Within PET-OMat-S (machine-learned potential), Al2Pt5Y (I4/mmm) is found to have a C44 of 81.35 GPa, a Poisson's ratio (Voigt–Reuss–Hill average) of 0.321, a longitudinal wave speed c_L in a polycrystal of 4.265 km s⁻¹, a transverse elastic wave velocity in the polycrystal of 2.190 km s⁻¹ and a θ_D from elastic constants of 289.4 K.
InZn2AgO4 (I-42m) was studied in SevenNet-0 (machine-learned potential), where its C44 equals 28.19 GPa and its Poisson's ratio (Voigt–Reuss–Hill average) equals 0.404.
NbTa5N6 (P-6) was studied in PET-OMAD-S (machine-learned potential), where its C44 equals 198.4 GPa, its Poisson's ratio (Voigt–Reuss–Hill average) equals 0.251, its longitudinal wave speed c_L in a polycrystal equals 6.263 km s⁻¹, its transverse elastic wave velocity in the polycrystal equals 3.612 km s⁻¹ and its θ_D from elastic constants equals 532.7 K.
Within DFT-PBEsol, In4PAs2Sb (I-4) is found to have a C44 of 33.80 GPa, a Poisson's ratio (Voigt–Reuss–Hill average) of 0.296, a Vickers hardness predicted by an empirical model of 3.865 GPa, a longitudinal wave speed c_L in a polycrystal of 4.021 km s⁻¹, a transverse elastic wave velocity in the polycrystal of 2.166 km s⁻¹ and a θ_D from elastic constants of 234.4 K.
Al3Ga4P7 (R3m) was studied in PET-OMAD-S (machine-learned potential), where its C44 equals 38.50 GPa, its Poisson's ratio (Voigt–Reuss–Hill average) equals 0.269, its Vickers hardness predicted by an empirical model equals 6.641 GPa, its longitudinal wave speed c_L in a polycrystal equals 6.416 km s⁻¹, its transverse elastic wave velocity in the polycrystal equals 3.609 km s⁻¹ and its θ_D from elastic constants equals 438.6 K.
AlCoCuTi (F-43m) was studied in DFT-PBEsol, where its C44 equals 102.1 GPa, its Poisson's ratio (Voigt–Reuss–Hill average) equals 0.324, its longitudinal wave speed c_L in a polycrystal equals 6.379 km s⁻¹, its transverse elastic wave velocity in the polycrystal equals 3.252 km s⁻¹ and its θ_D from elastic constants equals 466.7 K.
Within PET-MAD-S 1.6 (machine-learned potential), CaBeSi2As4 (I-4) is found to have a C44 of 24.73 GPa, a Poisson's ratio (Voigt–Reuss–Hill average) of 0.390, a longitudinal wave speed c_L in a polycrystal of 4.579 km s⁻¹, a transverse elastic wave velocity in the polycrystal of 1.946 km s⁻¹ and a θ_D from elastic constants of 230.8 K.
Within MACE-MPA-0 (machine-learned potential), ReAlB4 (P6/mmm) is found to have a C44 of 47.46 GPa and a Poisson's ratio (Voigt–Reuss–Hill average) of 0.380.
Within PET-OMat-S (machine-learned potential), NbNaO2 (R3m) is found to have a C44 of 52.61 GPa, a Poisson's ratio (Voigt–Reuss–Hill average) of 0.239, a longitudinal wave speed c_L in a polycrystal of 7.079 km s⁻¹, a transverse elastic wave velocity in the polycrystal of 4.147 km s⁻¹ and a θ_D from elastic constants of 608.5 K.
InHgNaBr6 (P312) was studied in PET-OMat-S+D3(BJ) (machine-learned potential), where its C44 equals 6.41 GPa, its Poisson's ratio (Voigt–Reuss–Hill average) equals 0.369, its longitudinal wave speed c_L in a polycrystal equals 2.378 km s⁻¹, its transverse elastic wave velocity in the polycrystal equals 1.083 km s⁻¹ and its θ_D from elastic constants equals 116.4 K.
Within PET-OMat-S (machine-learned potential), InNi3Ag2 (R-3m) is found to have a C44 of 38.16 GPa, a Poisson's ratio (Voigt–Reuss–Hill average) of 0.351, a longitudinal wave speed c_L in a polycrystal of 4.230 km s⁻¹, a transverse elastic wave velocity in the polycrystal of 2.027 km s⁻¹ and a θ_D from elastic constants of 275.1 K.
GaPt2Ti3 (P4/mmm) was studied in PET-OMat-S (machine-learned potential), where its C44 equals 100.5 GPa, its Poisson's ratio (Voigt–Reuss–Hill average) equals 0.290, its longitudinal wave speed c_L in a polycrystal equals 4.914 km s⁻¹, its transverse elastic wave velocity in the polycrystal equals 2.671 km s⁻¹ and its θ_D from elastic constants equals 355.1 K.
Within PET-OMAD-S (machine-learned potential), Ti4ZrV3C4 (R3m) is found to have a C44 of 56.88 GPa, a Poisson's ratio (Voigt–Reuss–Hill average) of 0.337, a longitudinal wave speed c_L in a polycrystal of 6.525 km s⁻¹, a transverse elastic wave velocity in the polycrystal of 3.237 km s⁻¹ and a θ_D from elastic constants of 465.3 K.
FeLiI4 (I-4) was studied in PET-OMat-S (machine-learned potential) (remark: not the ground state), where its C44 equals 3.46 GPa, its Poisson's ratio (Voigt–Reuss–Hill average) equals 0.229, its longitudinal wave speed c_L in a polycrystal equals 1.321 km s⁻¹, its transverse elastic wave velocity in the polycrystal equals 0.783 km s⁻¹ and its θ_D from elastic constants equals 73.53 K.
Within EAM (force field), AgMo4 (I4/m) is found to have a C44 of 100.5 GPa, a Poisson's ratio (Voigt–Reuss–Hill average) of 0.280, a longitudinal wave speed c_L in a polycrystal of 5.659 km s⁻¹, a transverse elastic wave velocity in the polycrystal of 3.130 km s⁻¹ and a θ_D from elastic constants of 410.5 K.
SiSbTe3 (R-3) was studied in MACE-MPA-0+D3(BJ) (machine-learned potential), where its C44 equals 11.46 GPa and its Poisson's ratio (Voigt–Reuss–Hill average) equals 0.254.
Within MACE-MPA-0 (machine-learned potential), Li2GaBO4 (I-4) is found to have a C44 of 107.2 GPa, a Poisson's ratio (Voigt–Reuss–Hill average) of 0.249, a longitudinal wave speed c_L in a polycrystal of 7.514 km s⁻¹, a transverse elastic wave velocity in the polycrystal of 4.343 km s⁻¹ and a θ_D from elastic constants of 683.4 K.
Zn2CuRu (Fm-3m) was studied in DFT-PBEsol, where its C44 equals 103.8 GPa, its isotropically averaged Drude plasma energy equals 5.039 eV, its ρ_0λ averaged over transport directions equals 13.40 10⁻¹⁶ Ω m² and its Poisson's ratio (Voigt–Reuss–Hill average) equals 0.355.
NiSrSO6 (P312) was studied in MACE-MPA-0 (machine-learned potential), where its C44 equals 29.27 GPa, its Poisson's ratio (Voigt–Reuss–Hill average) equals 0.301, its longitudinal wave speed c_L in a polycrystal equals 6.255 km s⁻¹, its transverse elastic wave velocity in the polycrystal equals 3.336 km s⁻¹ and its θ_D from elastic constants equals 483.8 K.
Within PET-OMAD-S (machine-learned potential), Al2PBi (I-42d) is found to have a C44 of 39.67 GPa, a Poisson's ratio (Voigt–Reuss–Hill average) of 0.285, a longitudinal wave speed c_L in a polycrystal of 4.507 km s⁻¹, a transverse elastic wave velocity in the polycrystal of 2.471 km s⁻¹ and a θ_D from elastic constants of 279.4 K.
Within DFT-PBEsol, Hg4CdSe5 (I-4) is found to have a C44 of 22.03 GPa, a Poisson's ratio (Voigt–Reuss–Hill average) of 0.372, a longitudinal wave speed c_L in a polycrystal of 3.057 km s⁻¹, a transverse elastic wave velocity in the polycrystal of 1.381 km s⁻¹ and a θ_D from elastic constants of 151.4 K.
Within DFT-PBEsol, In6P5Sb (P3m1) is found to have a C44 of 22.98 GPa, a Poisson's ratio (Voigt–Reuss–Hill average) of 0.303, a Vickers hardness predicted by an empirical model of 4.145 GPa, a longitudinal wave speed c_L in a polycrystal of 4.417 km s⁻¹, a transverse elastic wave velocity in the polycrystal of 2.347 km s⁻¹ and a θ_D from elastic constants of 260.9 K.
Within PET-OMat-S (machine-learned potential), MgPb3Se4 (P4/mmm) is found to have a C44 of 13.32 GPa, a Poisson's ratio (Voigt–Reuss–Hill average) of 0.285, a longitudinal wave speed c_L in a polycrystal of 3.327 km s⁻¹, a transverse elastic wave velocity in the polycrystal of 1.824 km s⁻¹ and a θ_D from elastic constants of 199.1 K.
Within PET-MAD-S 1.6 (machine-learned potential), Pt2YCa (P4/mmm) is found to have a C44 of 33.30 GPa, a Poisson's ratio (Voigt–Reuss–Hill average) of 0.293, a longitudinal wave speed c_L in a polycrystal of 3.437 km s⁻¹, a transverse elastic wave velocity in the polycrystal of 1.860 km s⁻¹ and a θ_D from elastic constants of 223.1 K.
Within MACE-MPA-0 (machine-learned potential), Ta2W2CN3 (P3m1) is found to have a C44 of 84.78 GPa, a Poisson's ratio (Voigt–Reuss–Hill average) of 0.341, a longitudinal wave speed c_L in a polycrystal of 5.782 km s⁻¹, a transverse elastic wave velocity in the polycrystal of 2.838 km s⁻¹ and a θ_D from elastic constants of 432.8 K.
Within PET-OMAD-S+D3(BJ) (machine-learned potential), Zn4BeSeTe4 (R3m) is found to have a C44 of 22.56 GPa, a Poisson's ratio (Voigt–Reuss–Hill average) of 0.307, a longitudinal wave speed c_L in a polycrystal of 4.007 km s⁻¹, a transverse elastic wave velocity in the polycrystal of 2.116 km s⁻¹ and a θ_D from elastic constants of 241.5 K.
Within SevenNet-l3i5 (machine-learned potential), Al7P4As3 (R3) is found to have a C44 of 32.27 GPa, a frequency of the highest optical mode at Γ in the computed cell of 408.4 1/cm, a Poisson's ratio (Voigt–Reuss–Hill average) of 0.300, a Vickers hardness predicted by an empirical model of 5.580 GPa, a longitudinal wave speed c_L in a polycrystal of 6.650 km s⁻¹ and a transverse elastic wave velocity in the polycrystal of 3.557 km s⁻¹.
Within PET-OMAD-S (machine-learned potential), Al2GaPSb2 (P3m1) is found to have a C44 of 25.92 GPa, a Poisson's ratio (Voigt–Reuss–Hill average) of 0.281, a Vickers hardness predicted by an empirical model of 4.324 GPa, a longitudinal wave speed c_L in a polycrystal of 4.713 km s⁻¹, a transverse elastic wave velocity in the polycrystal of 2.599 km s⁻¹ and a θ_D from elastic constants of 291.1 K.
GaHf4P (I422) was studied in SevenNet-0 (machine-learned potential), where its C44 equals 57.09 GPa, its Poisson's ratio (Voigt–Reuss–Hill average) equals 0.358, its longitudinal wave speed c_L in a polycrystal equals 4.141 km s⁻¹, its transverse elastic wave velocity in the polycrystal equals 1.948 km s⁻¹ and its θ_D from elastic constants equals 245.2 K.
Within PET-OMat-S (machine-learned potential), Pd2Ba (P6/mmm) is found to have a C44 of 18.47 GPa, a Poisson's ratio (Voigt–Reuss–Hill average) of 0.311, a longitudinal wave speed c_L in a polycrystal of 3.424 km s⁻¹, a transverse elastic wave velocity in the polycrystal of 1.794 km s⁻¹ and a θ_D from elastic constants of 199.3 K.
In2V2N (R-3m) was studied in MACE-MPA-0 (machine-learned potential) (remark: doubtful: the cell is unstable against strain in DFT), where its C44 equals 30.74 GPa, its Poisson's ratio (Voigt–Reuss–Hill average) equals 0.317, its longitudinal wave speed c_L in a polycrystal equals 4.441 km s⁻¹, its transverse elastic wave velocity in the polycrystal equals 2.300 km s⁻¹ and its θ_D from elastic constants equals 308.0 K.
BaSrAs2 (P-6m2) was studied in DFT-PBEsol, where its C44 equals 25.29 GPa, its Poisson's ratio (Voigt–Reuss–Hill average) equals 0.267, its longitudinal wave speed c_L in a polycrystal equals 3.791 km s⁻¹, its transverse elastic wave velocity in the polycrystal equals 2.138 km s⁻¹ and its θ_D from elastic constants equals 221.7 K.